Calculations on the defect pair of chlorine and off-center fluorine, each replacing one molybdenum atom, in molybdenum (Im-3m, #229) (108-site cell, d$_{pair}$ = 2.41 Å, site-to-site distance 2.73 Å, no host neighbors in common, CN(F–Mo) = 4) with DFT-r2SCAN yield a change in relaxation volume upon pair formation of 2.3 Å^3, a largest displacement among the host lattice atoms of 0.13 Å, a Cl Bader charge of -0.72 e, a d$_{min}$(Cl-Mo) of 2.38 Å, an off-centre shift of chlorine relative to its lattice site of 0.80 Å and a F Bader charge of -0.78 e.